First-principles data

compound  symmetry  case  experiment  functional  remark  result
ScB3N4  P-43m  -  -  PBEsol  -  average volume per atom 7.7 Å³/atom
Ni2AuAgIn4  P2/m  -  -  PBEsol  -  average volume per atom 19.4 Å³/atom
WC-type zirconium monotelluride  -  -  -  r2SCAN  -  C33 200.3 GPa; C44 102.9 GPa; Poisson's ratio (Voigt–Reuss–Hill average) 0.252; longitudinal sound speed in the polycrystalline material 4.889 km/s; transverse sound velocity vt of the polycrystalline aggregate 2.817 km/s; Debye characteristic temperature from elastic data 321.6 K
Hf2Zr3N4  P-3m1  -  -  LDA  doubtful: the average over energy may be far from the value at the Fermi level itself, and can even change the other way  density of states N(E) averaged over approximately EF ± 0.2 eV 0.452 states/eV per atom
Co3N  P6322  -1.6% biaxial strain in the (10-10) plane  unstrained Co3N (hexagonal close-packed): density 7.92 g/cm³  PBEsol  -  lattice constant c 4.205 angstrom; ρ 8.717 g cm⁻³; mean NN distance 1.832 angstrom; shortest N–X distance (X in the first shell) 1.828 angstrom; distance from nitrogen to the furthest atom in its first coordination sphere 1.847 angstrom; strain along the (10-10) plane normal 1.743 %
Ir3Fe2  C2/m  ferromagnetic alignment  -  PBEsol  -  density of states N(E) averaged over approximately EF ± 0.4 eV 1.134 states/eV per atom; spin polarization ratio near the Fermi energy 1.06 %; maximum atom-resolved spin moment 2.317 μ_B
C8H10ClNO  P-1  -  -  HSE06+D3  -  ρ 1.446 g cm⁻³; mean NN distance 1.165 angstrom; a-axis lattice constant 5.106 angstrom; unit-cell parameter b 8.930 angstrom; lattice constant c 9.287 angstrom; mean distance between the chlorine site and the 2 closest atoms 2.069 angstrom
PbGa3Ba4  Pmm2  -  -  PBEsol  -  heat of formation -0.43 eV per atom
Al3Cu3Zr2Sc  Amm2  -  -  PET-MAD-S 1.6 (machine-learned potential)  -  wavenumber of the lowest-lying optical phonon at the Brillouin zone centre (negative if imaginary) 136.1 cm⁻¹
TiZr2HfN4  Fmmm  -  -  HSE06  -  density of states N(E) averaged over approximately EF ± 0.4 eV 0.297 states/eV per atom
Cu4Ag5  I4/mmm  -  -  SevenNet-0 (machine-learned potential)  -  average volume per atom 15.3 Å³/atom
TiMgN2  I-42d  -  -  DD-RSH-CAM  -  calculated energy band gap 3.81 eV
IrK4S4  C2/m  -  -  TASK  not the ground state  net magnetization 0.33 Bohr magnetons per atom
Al2ZnGeO6  P-6m2  -  -  r2SCAN  -  density of states N(E) averaged over approximately EF ± 0.2 eV 0.068 states/eV per atom
Nb2Ti4W2Ta  C2/m  -  -  MACE-MPA-0 (machine-learned potential)  -  bulk modulus 143 GPa
AgFeO4  I-4  (100) in-plane biaxial strain of +1.6%  -  PBEsol+SOC  -  net magnetization 0.16 Bohr magnetons per atom
Al3Ga2PdLi3  P-62m  -  -  HSE06  -  wavenumber of the lowest-lying optical phonon at the Brillouin zone centre (negative if imaginary) 66.58 cm⁻¹
RhMn4Nb5  P4/mmm  -  -  r2SCAN  doubtful: two programs disagree under PBEsol  refractive index at 589 nm 4.935; absorption index k at 589 nm 3.863
GaFeMn6C2  Fm-3m  -  -  r2SCAN  doubtful  heat of formation -0.08 eV per atom
PtHfS4  P1  P = 3 GPa  -  rev-vdW-DF2  doubtful  me* 0.65 m_e
Au5La  F-43m  -  -  OFR2  -  average volume per atom 19.9 Å³/atom
GeSi5  C222  (001) biaxial strain, ε∥ = +3%, ε⊥ = 0  -  PBEsol  doubtful: the gap is so narrow that the bands may be inverted  hole eff. mass (directional harmonic avg.) 0.198 m_e
C6Al2Cl10N2S4  P-1  -  -  r2SCAN+D3(BJ)  doubtful  me* 2.12 m_e
Al3NiPd2Zr3  P-62m  [11-20] axis strained uniaxially by +1%  -  PBEsol  -  average volume per atom 16.8 Å³/atom
PdAu6Sn  I4/mmm  -  -  HSE06  -  heat of formation -0.14 eV per atom
AlFeRu2  Fm-3m  (110) biaxial strain, ε∥ = +1.6%, ε⊥ = 0  -  PBEsol  not the ground state  mL (most magnetic element) 0.079 μ_B; strain energy per atom 10.86 meV per atom; average in-plane normal stress (+ tensile, − compressive) 8.330 GPa
TiPd4Ge3  I4/mmm  -  -  PBEsol  -  C33 166.8 GPa; C44 21.31 GPa; Poisson's ratio (Voigt–Reuss–Hill average) 0.437; longitudinal sound speed in the polycrystalline material 4.359 km/s; transverse sound velocity vt of the polycrystalline aggregate 1.458 km/s; Debye characteristic temperature from elastic data 199.9 K
PtCo3Fe3Mn  Pmm2  (010) in-plane biaxial strain of +2.4%  -  MACE-MPA-0 (machine-learned potential)  -  strain energy per atom 13.54 meV per atom; average in-plane normal stress (+ tensile, − compressive) 6.918 GPa
Ni3Co3FeMn  Cccm  (001) in-plane biaxial strain of -1%  -  PBEsol  -  density of states N(E) averaged over approximately EF ± 0.4 eV 1.247 states/eV per atom; spin polarization ratio near the Fermi energy -2.92 %; maximum atom-resolved spin moment 2.619 μ_B; strain energy per atom 1.583 meV per atom; average in-plane normal stress (+ tensile, − compressive) -2.658 GPa
PbSn4SiN2  P2/m  -  -  TM  -  average volume per atom 19.2 Å³/atom
Nb3ZrSi2Sn2  P-6m2  -  -  HSE06  -  heat of formation -0.39 eV per atom
Al8Ta2W  C2/m  ε = -3% along [001], all other strain components zero  -  r2SCAN  -  mean NN distance 2.647 angstrom; shortest Al–X distance (X in the first shell) 2.632 angstrom; distance from aluminum to the furthest atom in its first coordination sphere 2.909 angstrom